Calculated properties

RPBE//rev-vdW-DF2 run on Zn(C2H5)F(a) → Zn(C2H5)(a) + F(a) on the Mo(110) facet (remark: this method puts whole depositions too far uphill) finished: reaction energy (each species adsorbed separately) = -0.90 eV
r2SCAN+rVV10//rev-vdW-DF2 run on SiCl2I_ad → SiCl2_ad + I_ad on PtSi (011) (Si-terminated, axes b < a < c) (remark: not checked against measurements) finished: reaction energy (each species adsorbed separately) = -0.42 eV
RPBE//rev-vdW-DF2 run on reaction cyclo[CCCCHCH]* → CCHCHCC* on Al/Ir-terminated IrAl(110) (remark: not checked against measurements) finished: reaction energy (each species adsorbed separately) = -0.99 eV
optB88-vdW//rev-vdW-DF2 run on the reaction Rh(cyclo[CCHCHCHCH])* → Rh* + cyclo[CCHCHCHCH]* on Rh(211) (remark: this method puts whole depositions too far uphill) finished: reaction energy (each species adsorbed separately) = 0.12 eV